Calculations on a Ga atom (bonded to 4 O; 3.02 Å from the defect) at an O vacancy holding one H (charge -1; as H on metal; the missing O was bonded to 3 In and 1 Zn; nearest metals In at 2.1 Å, Zn at 2.3 Å, In at 2.5 Å, In at 2.8 Å and Ga at 3.0 Å) in amorphous InGaZnO4 with DFT-r2SCAN (remark: not checked against measurements; a learned potential made the glass; it may ionize in a larger cell; metals trap two of the electrons, and in HSE06 such forms are almost never as stable as charge +1; includes a lasting rearrangement of the glass; without the cell's charged background, about 0.2 eV higher per unit of positive charge; with the core hole its sign may differ) yield a Ga 1s binding energy shift in the initial-state approximation, relative to the Ga mean in the pristine film of 0.12 eV and an initial-state contribution to the Ga 1s binding energy shift, referenced to the same atom with no defect present of 0.16 eV.